Simulation summary

[isotropic Eliashberg theory in r2SCAN] NbTi5C5 in C2/m: superconducting critical temperature T_c (isotropic Migdal–Eliashberg, r2SCAN, with any spin–orbit coupling correction) = 0.0 K
[derived from AMSET without the carriers' screening of phonons (r2SCAN's bands fitted to HSE06's, with spin-orbit coupling), and from the phonons' Boltzmann equation (r2SCAN)] MgSiAsP in Cc, temperature: 300: peak n-type ZT at 600 K with the lattice thermal conductivity scaled from 300 K = 0.0692